DFT (LDA) gives carbon diselenide (CSe2) (Pa-3) (1 GPa) a CBM effective mass of 1.26 m₀.
DFT-PBEsol gives Zn6S2Te3Se (P1) (1 GPa) a mean atomic volume of 23.5 Å3/atom.
MACE-MPA-0 (machine-learned potential) predicts that NbVFe6 (P-6m2) has a mean atomic volume of 12.3 Å3/atom.
HSE06+BSE predicts that CClN (I4mm) (2 GPa) has a binding energy of the lowest zero-momentum exciton of 2.685 eV, an excitation energy of the lowest-lying bright excitonic state of 5.005 eV, an E_onset (α = 10 μm⁻¹) of 4.878 eV, a reflectance (589 nm) of 7.223 % and a refractive index at 589 nm of 1.735.
optB88-vdW predicts that SbB3N4 (Amm2) has a density of states within about 0.2 eV of the Fermi energy of 0.113 states/eV per atom.
r2SCAN+D3(BJ) predicts that C10H18 (P21/c) (0.5 GPa) has a CBM effective mass of 1.59 m₀.
DFT-PBEsol predicts that HfZrSn2S8 (C2/m) (biaxial ε_∥ = -1.2%, (001) plane) has a mean atomic volume of 22.5 Å3/atom.
DFT-PBEsol gives ZrW2C2 (Immm) a mean atomic volume of 13.1 Å3/atom.